When SiGeC4N8 (P-43m) is calculated with MS0 (remark: doubtful: the cell and its end members may not have kept one structure), the SiC2N4–GeC2N4 mixing energy (Pn-3m endmembers as reference) is 0.758 meV/atom.
When Sb(S) (site 2 of 2) in Sc2S3 (discandium trisulfide) (Fddd) (1/24 substitution) is calculated with r²SCAN+D3(BJ), the total spin magnetic moment of the cell is 1 μB and the largest atomic spin magnetic moment is 0.365 μB.
When the AgCd2GaSe4 (100) surface (I-42m) (slab thickness = 15.0 Å) is calculated with LDA (remark: doubtful: it includes the strain energy of another functional's geometry), the surface energy per unit area is 0.74 J/m².
We ran rev-vdW-DF2 on Cd5Hg3O8 (P1) and found that its HgO–CdO mixing energy (Pnma endmembers as reference) is 14.85 meV/atom.
We ran r²SCAN on the YRuO3 (001) surface (Pnma) (slab thickness = 5.1 Å) and found that its E_vac − E_CBM is 4.47 eV.
When Si(Sb) (site 2 of 4) in a sheet of Sb4Se3Te3 (1/8 substitution) is calculated with r²SCAN, the cell parameter a is 4.136 Å, the lattice parameter b is 7.194 Å, the thickness between the outermost atoms is 7.159 Å, the mean distance between the dopant and its 6 nearest neighbours is 2.754 Å and the relative variation of the area per atom is -0.947 %.
When CrZrTaC3 (Imm2) is calculated with PBEsol, the longitudinal wave speed cL in a polycrystal is 7.269 km s⁻¹, the shear sound speed (polycrystalline) is 4.279 km s⁻¹ and the Debye temperature ΘD from the average sound velocity is 638.4 K.
We ran PBEsol+DMFT on the (100) surface of Sr2CuFeO3S (P4/nmm) (7.7 Å film) and found that its max. long-lived d moment (PM state) is 4.699 μB and its maximum short-time (τ = 0) d-shell moment is 4.727 μB.